Relaxed structures from a DFT study of an N vacancy near the interface of Al2O3 on Al0.25Ga0.75N(0001)

They can include metastable forms and reference structures, such as a clean host or a free molecule. Learned potentials proposed many of the starting structures, and made any amorphous part.

A periodic cell (Al71Ga56H4N74O79, charge -4, net moment 1 μB), relaxed in r2SCAN:
284
Lattice="11.4785 0 0 -0.4415 11.47 0 -0.3357 -0.4538 23.5157" pbc="T T T"
N 3.51 0.88 0.006
N 5.594 3.171 0.01
N 7.864 5.49 0.047
N 8.735 2.39 0.143
N 2.55 3.983 0.096
N 10.959 4.785 0.102
N 0.819 10.063 0.072
N 0.372 1.666 0.192
N 4.741 6.275 0.158
N 1.763 7.069 0.246
N 6.945 8.589 0.174
N 3.978 9.338 0.222
N 6.554 0.165 0.308
N 10.082 7.84 0.339
N 9.129 10.915 0.33
Al 5.188 1.454 0.738
Ga 2.192 2.175 0.745
Ga 7.366 3.718 0.705
Ga 10.494 2.994 0.76
Ga 4.332 4.463 0.773
Ga 1.242 5.244 0.805
Ga 9.592 5.997 0.832
Ga 6.553 6.757 0.792
Al 3.52 7.567 0.805
Ga 2.582 10.614 0.777
Ga 10.98 11.322 0.831
Al 8.3 0.713 0.893
Ga 0.408 8.315 0.929
Ga 8.695 9.079 0.925
Al 5.688 9.833 0.864
N 3.483 7.572 2.64
N 5.177 1.392 2.668
N 2.16 2.158 2.7
N 10.52 2.953 2.694
N 7.404 3.728 2.687
N 4.323 4.489 2.711
N 1.25 5.273 2.713
N 6.547 6.797 2.728
N 5.695 9.9 2.733
N 2.56 10.663 2.713
N 8.25 0.681 2.76
N 9.624 6.014 2.763
N 8.756 9.081 2.826
N 10.961 11.35 2.758
N 0.466 8.247 2.869
Ga 5.635 3.203 3.339
Al 6.511 0.183 3.353
Al 3.443 0.921 3.355
Ga 0.372 1.687 3.372
Ga 8.744 2.476 3.371
Ga 2.547 3.983 3.385
Ga 10.967 4.742 3.396
Ga 7.848 5.51 3.384
Ga 4.756 6.296 3.391
Ga 10.12 7.795 3.449
Ga 6.972 8.576 3.419
Ga 3.888 9.354 3.355
Ga 9.176 10.884 3.415
Al 1.839 6.968 3.541
Ga 0.827 10.08 3.46
N 6.53 0.203 5.247
N 3.396 0.903 5.262
N 0.288 1.737 5.322
N 8.757 2.467 5.324
N 5.636 3.221 5.289
N 2.531 3.948 5.314
N 10.815 4.651 5.318
N 7.808 5.559 5.329
N 4.825 6.312 5.316
N 3.895 9.504 5.274
N 10.023 7.86 5.367
N 6.994 8.575 5.366
N 0.796 10.192 5.368
N 9.155 10.849 5.364
Ga 3.088 7.665 5.698
Ga 1.143 5.51 5.785
Ga 8.272 0.687 5.934
Ga 5.159 1.438 5.895
Ga 2.083 2.208 5.945
Ga 7.402 3.751 5.913
Ga 4.276 4.548 5.872
Ga 9.624 6.046 5.923
Al 6.509 6.817 5.912
Al 8.743 9.088 5.944
Ga 5.633 9.881 5.911
Al 2.532 10.627 5.919
Ga 11.381 -0.073 5.969
Al 10.477 2.957 5.951
Ga 0.521 8.183 6.052
N 4.253 4.5 7.836
N 6.518 6.82 7.81
N 3.387 7.626 7.824
N 8.717 9.118 7.849
N 2.544 10.62 7.838
N -0.088 -0.02 7.944
N 8.265 0.716 7.905
N 5.147 1.455 7.86
N 2.04 2.228 7.943
N 10.47 2.911 7.872
N 7.423 3.708 7.882
N 9.595 6.027 7.884
N 5.562 9.885 7.875
N 1.227 5.22 7.991
N 0.273 8.38 8.061
Ga 5.605 3.254 8.424
Ga 4.705 6.33 8.354
Ga 6.933 8.628 8.435
Al 3.819 9.358 8.431
Ga 6.48 0.196 8.495
Ga 3.379 0.926 8.499
Al 0.311 1.712 8.54
Al 8.731 2.459 8.463
Al 2.544 3.987 8.456
Ga 10.907 4.738 8.483
Ga 7.823 5.536 8.459
Ga 1.635 7.066 8.457
Ga 10.015 7.81 8.533
Ga 9.178 10.895 8.507
Ga 0.782 10.132 8.56
N 4.747 6.288 10.317
N 8.758 2.472 10.36
N 5.593 3.277 10.383
N 2.652 3.979 10.4
N 7.79 5.543 10.427
N 6.914 8.707 10.385
N 3.834 9.421 10.363
N 6.445 0.21 10.472
N 3.361 0.895 10.491
N 0.286 1.701 10.507
N 10.845 4.702 10.492
N 1.674 7.037 10.507
N 10.015 7.762 10.501
N 0.839 10.083 10.549
N 9.195 10.895 10.472
Ga 1.217 5.205 10.846
Ga 7.389 3.726 10.909
Ga 6.476 6.872 10.935
Ga 3.467 7.598 10.949
Ga 5.111 1.522 11.017
Ga 2.077 2.238 11.042
Al 10.442 2.945 11.036
Al 4.368 4.575 10.963
Ga 8.72 9.117 11.007
Al 5.569 9.911 10.97
Ga 8.259 0.692 11.061
Ga 0.321 8.268 11.109
Al 2.545 10.609 11.113
Ga -0.075 -0.162 11.193
Ga 9.52 6.006 11.175
H 8.269 0.724 12.599
O 4.729 4.766 12.746
O 1.138 4.979 12.712
O 6.58 7.333 12.724
O 5.337 9.899 12.727
O 7.334 3.384 12.763
O 3.865 7.483 12.775
O 9.031 8.982 12.849
O 4.745 2.023 12.868
O 10.403 2.968 12.881
O 2.593 10.8 12.929
O 1.874 2.411 12.996
O 8.976 6.107 13.035
O -0.271 10.741 13.022
O 0.207 7.894 13.068
Al 8.136 7.644 13.545
Al 5.689 3.401 13.618
Al 0.528 3.539 13.642
Al 8.763 2.856 13.74
Al 5.308 8.28 13.678
Al 3.97 6.033 13.787
Al 0.817 6.375 13.752
Al 4.177 10.726 13.822
Al 10.559 9.197 13.929
Al 3.325 2.173 13.984
Al 1.14 11.169 14.183
O 8.683 1.288 14.63
O -0.377 5.392 14.618
O 2.385 6.172 14.645
O 5.541 0.389 14.825
Al 9.321 5.712 14.801
O 6.95 8.551 14.762
O 4.14 3.55 14.851
O 5.085 6.761 14.92
O 4.241 9.299 14.865
O 3.09 0.721 15.025
O 0.436 0.821 15.049
O 9.572 7.611 15.007
O 6.67 2.911 15.098
O 9.02 3.953 15.058
O 0.772 9.681 15.141
O 9.479 10.195 15.133
Al 10.169 0.449 15.24
Al 7.037 1.088 15.435
O 0.847 3.365 15.388
O 7.508 5.841 15.549
Al 8.004 9.532 15.839
Al 6.494 7.227 16.008
Al 7.494 4.13 16.191
Al -0.12 4.741 16.32
Al 4.498 0.759 16.358
Al 2.347 6.346 16.413
O 7.26 11.001 16.401
Al 0.553 1.927 16.541
Al 4.36 3.869 16.591
Al 4.025 9.024 16.554
O 2.508 8.096 16.731
O 10.304 1.273 16.77
O 9.742 5.698 16.824
Al 0.995 9.131 16.778
O 0.75 6.109 16.919
Al 9.641 7.482 16.913
O 6.15 1.332 17.044
O 7.977 8.173 16.992
O 3.824 2.277 17.151
O 5.306 7.942 17.22
O 5.938 4.411 17.252
O 3.284 5.129 17.282
O 10.815 8.779 17.302
O 3.957 10.656 17.29
O -0.211 3.399 17.534
O 8.494 3.694 17.666
Al 7.169 0.28 17.928
Al 9.617 2.378 17.945
O 1.489 1.302 17.966
O 1.58 9.809 18.365
O 8.493 1.1 18.644
Al 9.087 5.249 18.552
Al 3.32 2.249 18.85
O 9.732 7.135 18.863
Al 5.079 7.58 18.948
Al 10.281 9.193 18.99
Al 1.528 -0.079 19.097
Al 5.91 4.545 19.086
O 5.908 10.696 19.081
O 2.116 3.589 19.173
Al 2.932 5.221 19.234
O 3.751 8.729 19.244
O 8.685 10.02 19.178
Al 4.087 10.57 19.211
O -0.625 10.912 19.187
Al 0.287 3.365 19.319
O 4.659 5.916 19.297
O 3.402 0.523 19.438
O 1.705 6.563 19.361
O 10.566 2.057 19.47
O 4.815 3.179 19.533
O 10.66 4.85 19.452
Al 1.955 8.367 19.526
Al 9.853 0.383 19.56
O 7.553 5.135 19.567
Al -0.171 6.569 19.683
Al 7.121 9.596 19.716
O 6.52 8.001 19.787
O 0.137 8.417 19.946
O 1.596 -0.351 21.015
O 3.063 5.018 21.145
O 6.733 1.979 21.192
O 0.559 3.536 21.189
O 3.992 10.534 21.162
O 9.297 0.513 21.279
O 2.069 8.593 21.333
O 3.405 2.191 21.386
O 8.949 3.754 21.446
O 5.819 4.669 21.374
O 10.824 6.272 21.44
Al 5.249 2.834 21.451
Al 7.616 5.047 21.533
O 7.249 9.672 21.48
Al 3.185 0.37 21.573
O 8.046 6.846 21.597
O 4.838 7.556 21.56
O 10.03 9.19 21.599
Al 10.603 4.452 21.736
Al 0.491 9.511 21.655
Al 8.343 2.028 21.777
Al 2.248 3.546 21.755
Al 4.488 5.801 21.827
Al 6.645 7.986 21.767
Al 3.692 8.927 21.897
Al 9.657 7.452 22.038
Al 8.76 10.387 22.039
H 0.035 1.182 22.686
H 1.351 6.653 22.746
H 6.247 -0.297 22.799

A periodic cell (Al71Ga56H4N74O79, charge -3), relaxed in r2SCAN:
284
Lattice="11.4785 0 0 -0.4415 11.47 0 -0.3357 -0.4538 23.5157" pbc="T T T"
N 3.507 0.895 0.008
N 5.592 3.182 0.011
N 7.867 5.496 0.044
N 8.741 2.402 0.144
N 2.538 4.011 0.125
N 10.977 4.803 0.13
N 0.819 10.079 0.064
N 0.375 1.68 0.2
N 4.745 6.286 0.153
N 6.945 8.6 0.167
N 3.981 9.357 0.214
N 6.557 0.181 0.301
N 1.767 7.087 0.258
N 10.075 7.848 0.335
N 9.133 10.926 0.329
Al 5.186 1.465 0.729
Ga 2.193 2.191 0.75
Ga 7.365 3.724 0.694
Ga 10.498 3.007 0.765
Ga 4.334 4.473 0.767
Ga 9.589 6.003 0.827
Ga 6.561 6.766 0.771
Al 3.533 7.589 0.779
Al 5.693 9.85 0.847
Ga 2.58 10.63 0.766
Ga 10.981 11.336 0.828
Al 8.303 0.726 0.886
Ga 1.246 5.278 0.851
Ga 0.397 8.339 0.895
Ga 8.691 9.093 0.91
N 3.51 7.601 2.621
N 5.173 1.397 2.666
N 2.159 2.19 2.718
N 10.529 2.97 2.707
N 7.399 3.728 2.684
N 4.317 4.498 2.716
N 6.558 6.803 2.714
N 5.701 9.913 2.722
N 2.556 10.677 2.715
N 8.253 0.689 2.757
N 1.265 5.357 2.804
N 9.623 6.012 2.765
N 0.453 8.27 2.842
N 8.752 9.088 2.815
N 10.967 11.356 2.765
Al 6.513 0.195 3.344
Al 3.438 0.939 3.35
Ga 5.632 3.202 3.33
Ga 4.785 6.292 3.345
Ga 3.906 9.39 3.331
Ga 0.372 1.691 3.377
Ga 8.744 2.481 3.366
Ga 2.543 4.01 3.397
Ga 10.966 4.753 3.408
Ga 7.843 5.503 3.37
Ga 10.097 7.797 3.414
Ga 6.971 8.584 3.405
Ga 0.826 10.086 3.447
Ga 9.174 10.89 3.409
Al 1.868 7.089 3.451
N 6.517 0.189 5.24
N 3.366 0.905 5.262
N 0.292 1.69 5.331
N 8.752 2.461 5.322
N 5.607 3.213 5.285
N 2.462 4.066 5.341
N 10.834 4.647 5.34
N 7.783 5.532 5.319
N 4.838 6.302 5.29
N 9.955 7.822 5.342
N 3.873 9.451 5.269
N 6.977 8.566 5.355
N 0.813 10.022 5.382
N 9.159 10.829 5.359
Ga 3.281 7.562 5.646
Ga 8.272 0.673 5.933
Ga 5.148 1.424 5.899
Ga 7.384 3.726 5.918
Ga 4.272 4.537 5.883
Ga 9.572 6.005 5.926
Al 6.518 6.81 5.91
Al 8.715 9.082 5.94
Ga 5.624 9.872 5.91
Al 2.529 10.606 5.917
Ga 2.066 2.238 5.951
Al 10.474 2.925 5.958
Ga 1.05 5.469 5.998
Ga 0.347 8.054 6.011
Ga -0.521 11.329 5.971
N 4.244 4.491 7.837
N 6.507 6.807 7.803
N 3.365 7.609 7.761
N 8.722 9.095 7.842
N 2.542 10.601 7.825
N -0.081 -0.055 7.936
N 8.26 0.696 7.899
N 5.139 1.44 7.858
N 2.035 2.219 7.94
N 10.466 2.887 7.875
N 7.415 3.691 7.882
N 9.585 6.002 7.883
N 5.558 9.866 7.866
N 1.211 5.196 8.016
N 0.296 8.326 7.98
Ga 5.599 3.235 8.433
Ga 4.698 6.319 8.36
Ga 6.933 8.614 8.439
Al 3.816 9.342 8.42
Ga 6.474 0.181 8.498
Ga 3.373 0.909 8.501
Al 0.308 1.684 8.543
Al 8.722 2.436 8.469
Al 2.546 3.962 8.481
Ga 10.873 4.705 8.523
Ga 7.807 5.519 8.47
Ga 1.647 7.044 8.501
Ga 10.018 7.784 8.531
Ga 0.785 10.092 8.542
Ga 9.175 10.878 8.506
N 4.737 6.281 10.31
N 3.83 9.398 10.348
N 8.754 2.455 10.362
N 5.587 3.264 10.384
N 2.647 3.967 10.407
N 7.784 5.531 10.431
N 6.912 8.693 10.382
N 6.439 0.195 10.469
N 3.354 0.877 10.488
N 0.282 1.681 10.504
N 10.841 4.685 10.508
N 1.672 7.021 10.507
N 10.024 7.749 10.488
N 0.833 10.049 10.526
N 9.194 10.877 10.464
Ga 7.386 3.709 10.915
Ga 1.214 5.186 10.872
Ga 6.47 6.862 10.943
Ga 5.105 1.507 11.025
Al 10.437 2.921 11.049
Al 4.366 4.565 10.97
Ga 3.467 7.588 10.967
Ga 8.72 9.103 11.005
Al 5.564 9.898 10.97
Ga 8.254 0.671 11.065
Ga 2.071 2.218 11.053
Ga 0.318 8.252 11.137
Al 2.538 10.589 11.108
Ga -0.076 -0.184 11.19
Ga 9.513 5.996 11.186
H 8.262 0.688 12.602
O 4.737 4.766 12.743
O 1.146 4.975 12.725
O 6.574 7.33 12.726
O 5.321 9.891 12.723
O 7.333 3.372 12.764
O 3.859 7.472 12.783
O 9.034 8.965 12.842
O 4.736 2.023 12.868
O 10.401 2.959 12.887
O 2.584 10.783 12.919
O 1.868 2.406 12.999
O 8.974 6.103 13.035
O -0.268 10.721 13.013
O 0.209 7.879 13.071
Al 5.688 3.396 13.62
Al 8.13 7.639 13.55
Al 8.761 2.855 13.748
Al 0.523 3.535 13.654
Al 5.302 8.279 13.686
Al 3.973 6.021 13.799
Al 0.821 6.368 13.771
Al 4.167 10.728 13.825
Al 10.555 9.186 13.94
Al 3.319 2.174 13.989
Al 1.136 11.158 14.179
O 8.683 1.286 14.63
O -0.378 5.378 14.618
O 2.389 6.168 14.656
O 5.545 0.387 14.821
O 4.136 3.56 14.847
Al 9.322 5.711 14.807
O 6.949 8.552 14.761
O 5.085 6.761 14.925
O 4.237 9.3 14.868
O 3.097 0.707 15.013
O 0.437 0.813 15.049
O 9.58 7.61 15.005
O 6.668 2.913 15.099
O 9.018 3.953 15.062
O 0.765 9.67 15.137
O 9.473 10.194 15.128
Al 10.168 0.447 15.244
Al 7.038 1.087 15.435
O 0.855 3.361 15.395
O 7.51 5.845 15.546
Al 7.999 9.536 15.84
Al 6.495 7.228 16.012
Al 7.492 4.133 16.193
Al -0.118 4.741 16.326
Al 4.504 0.758 16.354
Al 2.349 6.351 16.423
O 7.262 11.005 16.406
Al 0.554 1.927 16.544
Al 4.36 3.874 16.589
Al 4.025 9.029 16.558
O 2.509 8.1 16.739
O 10.307 1.275 16.772
O 9.742 5.702 16.823
Al 0.995 9.132 16.779
O 0.747 6.117 16.915
Al 9.642 7.485 16.914
O 6.15 1.336 17.042
O 7.977 8.174 16.99
O 3.823 2.279 17.137
O 5.305 7.946 17.223
O 5.936 4.419 17.251
O 3.285 5.132 17.288
O 10.814 8.784 17.302
O 3.956 10.662 17.294
O -0.213 3.402 17.537
O 8.494 3.699 17.668
Al 7.17 0.288 17.93
Al 9.619 2.384 17.945
O 1.502 1.312 17.97
O 1.58 9.816 18.364
O 8.494 1.108 18.645
Al 9.088 5.253 18.553
Al 3.296 2.252 18.828
O 9.731 7.139 18.864
Al 5.077 7.587 18.951
Al 10.281 9.201 18.986
Al 1.528 -0.074 19.098
Al 5.905 4.548 19.084
O 5.908 10.706 19.084
O 2.108 3.598 19.174
Al 2.93 5.224 19.237
O 8.686 10.027 19.18
Al 4.088 10.582 19.212
O -0.625 10.92 19.185
Al 0.282 3.375 19.326
O 4.657 5.923 19.307
O 3.753 8.739 19.251
O 3.401 0.537 19.447
O 1.705 6.57 19.36
O 10.566 2.063 19.474
O 4.8 3.186 19.529
O 10.661 4.859 19.454
Al 1.956 8.373 19.523
Al 9.854 0.391 19.559
O 7.551 5.136 19.568
Al -0.17 6.576 19.683
Al 7.121 9.605 19.714
O 6.52 8.009 19.788
O 0.136 8.426 19.946
O 1.594 -0.342 21.014
O 6.737 2.002 21.196
O 0.558 3.544 21.201
O 3.056 5.029 21.153
O 3.993 10.55 21.164
O 9.298 0.523 21.279
O 2.068 8.601 21.333
O 3.399 2.209 21.408
Al 5.243 2.844 21.439
O 5.818 4.676 21.375
O 10.831 6.282 21.446
O 8.962 3.768 21.46
Al 7.617 5.051 21.522
O 7.25 9.68 21.48
Al 3.183 0.386 21.565
O 8.044 6.851 21.594
O 4.838 7.566 21.561
O 10.029 9.197 21.601
Al 0.488 9.519 21.643
Al 8.35 2.041 21.773
Al 2.242 3.561 21.772
Al 10.613 4.465 21.752
Al 4.488 5.811 21.815
Al 6.646 7.994 21.755
Al 3.693 8.94 21.883
Al 9.654 7.459 22.029
Al 8.761 10.397 22.034
H 0.038 1.197 22.693
H 6.25 -0.277 22.791
H 1.351 6.64 22.756

A periodic cell (Al71Ga56H4N74O79, charge -2, net moment 1 μB), relaxed in r2SCAN:
284
Lattice="11.4785 0 0 -0.4415 11.47 0 -0.3357 -0.4538 23.5157" pbc="T T T"
N 3.502 0.894 0.016
N 5.591 3.182 0.023
N 2.537 4.007 0.129
N 10.975 4.798 0.133
N 7.865 5.495 0.054
N 0.816 10.078 0.072
N 0.371 1.677 0.204
N 8.74 2.401 0.151
N 4.741 6.283 0.165
N 6.943 8.597 0.174
N 3.975 9.351 0.222
N 6.554 0.177 0.308
N 1.76 7.083 0.264
N 10.074 7.845 0.34
N 9.13 10.923 0.331
Al 5.185 1.463 0.737
Ga 7.364 3.724 0.701
Ga 2.191 2.188 0.752
Ga 10.495 3.005 0.771
Ga 4.332 4.472 0.776
Ga 9.589 6.002 0.834
Ga 6.557 6.765 0.782
Al 3.524 7.583 0.799
Ga 2.579 10.625 0.772
Ga 10.976 11.331 0.832
Al 8.301 0.723 0.892
Ga 1.245 5.275 0.856
Ga 0.396 8.335 0.912
Ga 8.69 9.09 0.916
Al 5.687 9.845 0.856
N 3.495 7.589 2.64
N 5.174 1.397 2.671
N 2.156 2.179 2.713
N 10.526 2.968 2.709
N 7.402 3.728 2.689
N 4.319 4.494 2.72
N 6.554 6.8 2.722
N 5.695 9.908 2.73
N 2.556 10.673 2.716
N 8.253 0.688 2.761
N 1.262 5.339 2.797
N 9.624 6.012 2.769
N 8.749 9.088 2.82
N 10.962 11.358 2.763
N 0.45 8.269 2.854
Al 6.512 0.191 3.349
Ga 5.634 3.202 3.336
Ga 3.896 9.377 3.345
Al 3.439 0.933 3.352
Ga 0.37 1.692 3.378
Ga 8.744 2.48 3.371
Ga 2.546 3.998 3.399
Ga 10.967 4.752 3.414
Ga 7.846 5.506 3.377
Ga 4.775 6.293 3.361
Ga 10.099 7.799 3.425
Ga 6.968 8.582 3.412
Ga 9.173 10.889 3.412
Al 1.851 7.069 3.521
Ga 0.824 10.09 3.453
N 6.521 0.194 5.244
N 3.383 0.899 5.262
N 0.289 1.711 5.328
N 8.754 2.462 5.324
N 5.622 3.213 5.287
N 2.499 3.988 5.332
N 10.832 4.647 5.339
N 7.797 5.539 5.322
N 4.838 6.298 5.299
N 9.97 7.836 5.347
N 3.879 9.464 5.277
N 6.98 8.57 5.359
N 0.801 10.111 5.375
N 9.155 10.84 5.36
Ga 3.236 7.573 5.66
Ga 8.27 0.678 5.932
Ga 5.152 1.427 5.896
Ga 2.074 2.21 5.95
Ga 7.393 3.734 5.916
Ga 4.275 4.532 5.878
Ga 1.106 5.461 5.94
Ga 9.597 6.019 5.924
Al 6.52 6.81 5.909
Al 8.721 9.086 5.94
Ga 5.625 9.875 5.91
Al 2.53 10.614 5.916
Ga 11.388 -0.108 5.97
Al 10.476 2.937 5.958
Ga 0.403 8.11 5.982
N 4.246 4.489 7.834
N 6.509 6.809 7.803
N 3.366 7.609 7.769
N 8.721 9.1 7.843
N 2.541 10.605 7.828
N -0.086 -0.047 7.938
N 8.261 0.699 7.899
N 5.141 1.442 7.857
N 2.037 2.214 7.941
N 10.467 2.891 7.877
N 7.417 3.694 7.88
N 9.587 6.007 7.881
N 5.559 9.869 7.867
N 1.212 5.192 8.016
N 0.295 8.335 7.975
Ga 5.602 3.239 8.427
Ga 4.698 6.317 8.351
Ga 6.934 8.615 8.434
Al 3.814 9.343 8.416
Ga 6.475 0.183 8.494
Ga 3.375 0.91 8.499
Al 0.309 1.688 8.543
Al 8.724 2.441 8.468
Al 2.545 3.962 8.473
Ga 10.88 4.712 8.51
Ga 7.811 5.522 8.463
Ga 1.64 7.042 8.477
Ga 10.024 7.79 8.517
Ga 0.782 10.096 8.534
Ga 9.174 10.881 8.505
N 4.738 6.282 10.304
N 3.829 9.4 10.345
N 8.754 2.458 10.361
N 5.588 3.267 10.378
N 2.646 3.966 10.404
N 7.783 5.533 10.424
N 6.914 8.695 10.378
N 6.436 0.199 10.466
N 3.355 0.881 10.486
N 0.284 1.681 10.507
N 10.838 4.69 10.502
N 1.672 7.024 10.495
N 10.025 7.752 10.479
N 0.832 10.053 10.522
N 9.191 10.882 10.463
Ga 7.386 3.712 10.911
Ga 1.213 5.19 10.857
Ga 6.469 6.863 10.937
Ga 5.106 1.512 11.017
Al 10.437 2.926 11.046
Al 4.366 4.566 10.965
Ga 3.466 7.589 10.956
Ga 8.72 9.104 11
Al 5.563 9.899 10.966
Ga 8.252 0.676 11.066
Ga 2.073 2.222 11.052
Ga 0.319 8.253 11.12
Al 2.538 10.591 11.102
Ga -0.078 -0.184 11.184
Ga 9.513 6.001 11.173
H 8.263 0.69 12.603
O 4.733 4.764 12.739
O 1.146 4.979 12.711
O 6.576 7.33 12.719
O 5.319 9.895 12.718
O 7.333 3.375 12.758
O 3.859 7.473 12.772
O 9.039 8.966 12.834
O 4.737 2.02 12.858
O 10.402 2.963 12.883
O 2.584 10.786 12.913
O 1.869 2.409 12.993
O 8.982 6.104 13.023
O -0.267 10.729 13.004
O 0.213 7.88 13.053
Al 8.134 7.639 13.544
Al 5.688 3.394 13.616
Al 8.76 2.854 13.746
Al 0.521 3.545 13.651
Al 5.304 8.281 13.68
Al 3.974 6.026 13.79
Al 0.823 6.37 13.76
Al 4.165 10.729 13.823
Al 10.558 9.187 13.933
Al 3.321 2.17 13.983
Al 1.136 11.157 14.177
O 8.686 1.285 14.628
O -0.373 5.374 14.608
O 2.39 6.169 14.647
O 5.546 0.389 14.818
O 4.138 3.552 14.842
Al 9.326 5.71 14.798
O 6.951 8.552 14.754
O 5.086 6.763 14.918
O 4.237 9.3 14.864
O 3.098 0.703 15.006
O 9.586 7.607 14.996
O 0.439 0.81 15.051
O 6.672 2.913 15.093
O 9.021 3.953 15.058
O 0.763 9.663 15.13
O 9.475 10.193 15.122
Al 10.169 0.446 15.248
Al 7.041 1.087 15.433
O 0.854 3.359 15.392
O 7.512 5.846 15.537
Al 8 9.536 15.835
Al 6.496 7.229 16.006
Al 7.496 4.134 16.188
Al -0.118 4.742 16.324
Al 4.507 0.757 16.353
Al 2.351 6.35 16.416
O 7.265 11.005 16.405
Al 0.555 1.927 16.545
Al 4.359 3.871 16.585
Al 4.026 9.028 16.554
O 2.511 8.099 16.734
O 10.309 1.274 16.776
O 9.743 5.699 16.82
Al 0.994 9.126 16.775
O 0.746 6.124 16.903
Al 9.643 7.483 16.909
O 6.152 1.336 17.04
O 7.979 8.173 16.984
O 3.823 2.277 17.135
O 5.936 4.419 17.246
O 5.306 7.944 17.221
O 3.282 5.128 17.284
O 10.813 8.783 17.3
O 3.954 10.661 17.294
O -0.209 3.403 17.539
O 8.494 3.699 17.666
Al 7.169 0.287 17.929
Al 9.618 2.383 17.947
O 1.505 1.313 17.974
O 1.576 9.812 18.364
O 8.492 1.107 18.649
Al 9.088 5.251 18.553
Al 3.292 2.247 18.824
O 9.73 7.134 18.864
Al 5.075 7.585 18.948
Al 10.281 9.201 18.983
Al 1.527 -0.077 19.099
Al 5.903 4.545 19.077
O 5.906 10.704 19.084
O 2.109 3.595 19.182
Al 2.929 5.223 19.238
O 8.686 10.024 19.19
Al 4.086 10.578 19.213
O -0.626 10.919 19.188
Al 0.281 3.374 19.328
O 4.655 5.921 19.305
O 3.75 8.736 19.256
O 1.7 6.567 19.361
O 3.399 0.533 19.454
O 10.566 2.063 19.477
O 4.8 3.185 19.533
O 10.659 4.856 19.462
Al 1.951 8.371 19.526
Al 9.853 0.391 19.563
O 7.548 5.13 19.572
Al -0.174 6.574 19.687
Al 7.118 9.602 19.716
O 6.514 8.007 19.792
O 0.13 8.425 19.951
O 1.59 -0.342 21.022
O 6.732 1.998 21.208
O 0.557 3.538 21.207
O 3.054 5.03 21.16
O 3.989 10.546 21.172
O 9.3 0.523 21.287
O 2.063 8.598 21.338
O 3.402 2.207 21.418
Al 5.24 2.846 21.441
O 5.814 4.676 21.387
O 8.958 3.766 21.467
Al 7.613 5.048 21.525
O 10.826 6.279 21.452
O 7.245 9.678 21.484
Al 3.182 0.383 21.569
O 8.041 6.848 21.6
O 4.835 7.563 21.572
O 10.029 9.195 21.612
Al 0.486 9.518 21.648
Al 8.347 2.038 21.779
Al 2.243 3.561 21.775
Al 10.611 4.462 21.754
Al 4.485 5.809 21.826
Al 6.642 7.993 21.759
Al 3.688 8.935 21.891
Al 9.652 7.457 22.035
Al 8.756 10.394 22.035
H 0.033 1.196 22.699
H 6.247 -0.284 22.799
H 1.347 6.641 22.762
